First-principles data

Crystal & Space group & System & expt. & Theory & Calculated smallest direct gap [eV] \\
\hline
monoclinic WMoS$_{4}$ & Cm, No. 8 & ultrathin sheet, 1-layer & bulk Mo0.5W0.5S2 (alloy, P63/mmc): smallest direct gap 1.86 eV (300 K, A exciton transition energy, exciton binding not added) & PBE0@PBE & 3.065 \\